r²SCAN run on Sc2PrBaTlSe2S4 (space group Cc) finished: calculated density = 5.08 g cm⁻³, energy above the convex hull of competing phases = 63 meV atom⁻¹
r²SCAN run on (11-22) Ti6ON surface (space group P-31c) finished: surface energy σ = 2.01 J m⁻²
r2SCAN+U run on zircon-type VLuO4 finished: G = 58 GPa, Young's modulus E = 155 GPa
r²SCAN run on Sc2Cu3YS6 (space group P31m) finished: total magnetic moment per atom = 0.00 μB/atom